Crystal, Space group, Case, Method, Average nearest-neighbor outward relaxation at the defect site [angstrom], Maximum displacement of a host atom from its unrelaxed position [angstrom]
AlGa6BAs8, "Pm, #6", "neutral boron on the arsenic site (site 7 of 8), supercell of 32 atoms", DFT (r2SCAN), -0.300, 0.317